cubic nickel monoaluminide (NiAl) (Pm3̄m), W diffusing by the vacancy mechanism, Al-site substitutional–vacancy pair, vacancy also on the Al site by r2SCAN (remark: not checked against measurements) → solute–vacancy binding energy (positive = attractive) 0.35 eV